formula & space group & case & functional & remark & result \\
\hline
CdGa2GeO6 & P-3m1, No. 164 & - & r2SCAN+D3(BJ) & - & density 6.043 g/cm³; mean distance to the nearest neighbour 1.902 Å; lattice constant a 3.065 Å; lattice constant c 14.20 Å; mean distance from the Ge site to its 6 nearest neighbours 1.977 Å \\
MgPb2SnSe4 & C2/m, No. 12 & at a pressure of 3 GPa & HSE06 hybrid DFT & - & lattice constant a 13.84 Å; lattice constant b 4.136 Å; lattice constant c 7.206 Å; density 7.148 g/cm³; mean distance to the nearest neighbour 2.834 Å; shortest distance from Pb to its first shell of neighbours 2.945 Å \\
CoNiO3 & R-3, No. 148 & - & DFT-LDA & doubtful: it includes the strain energy of another functional's geometry & formation energy -1.30 eV per atom \\
PtS (platinous sulfide) & P42/mmc, No. 131 & (110) biaxial strain, ε = -0.8% & HSE06 hybrid DFT & without LO-TO splitting & highest zone-center phonon frequency 487 cm⁻¹ \\
InAl3AsSb3 & R3m, No. 160 & lattice parameters set to InAl3PSb3 values & r2SCAN meta-GGA & without LO-TO splitting & highest zone-center phonon frequency 345 cm⁻¹ \\
TaReSi & P-62m, No. 189 & - & DFT (PBEsol) & - & resistivity at 300 K 159.2 μΩ cm \\
ScPdGa & P-6m2, No. 187 & - & PET-OMat-S (machine-learned potential) & without LO-TO splitting & highest zone-center phonon frequency 218 cm⁻¹ \\
TiNiCuAl & F-43m, No. 216 & at a pressure of 8 GPa & EAM (force field) & without LO-TO splitting & highest zone-center phonon frequency 290 cm⁻¹ \\
Hf3CO2 & Immm, No. 71 & biaxially strained by +2% in the (001) plane, cell otherwise fixed & CHGNet 0.3.0 (machine-learned potential) & - & energy relative to the unstrained cell 11.88 meV/atom; mean in-plane stress, positive in tension 7.644 GPa \\
SnGe3Se4 & Cm, No. 8 & - & DFT-LDA & - & formation energy -0.15 eV per atom \\
Li2CuAs & F-43m, No. 216 & - & HSE06 hybrid DFT & - & calculated smallest direct gap 1.515 eV \\
Al4AsSb3 & P-4m2, No. 115 & - & DFT (PBEsol) & - & formation energy -0.17 eV per atom \\